Calculated properties

* free-standing (10-11) film of 6 cation layers cut from hexagonal (P-3m1) La2O3, 3.9 x 3.9 x 6.1 Å reference cell for hkl, uncovered surfaces: HSE06 on r2SCAN+rVV10 geometries (remark: not checked against measurements; the k-mesh can miss a band edge) ionisation energy (mean of both faces) 2.81 eV, electron affinity (mean of both faces) 0.83 eV, calculated band gap (counting any surface states) 2.0 eV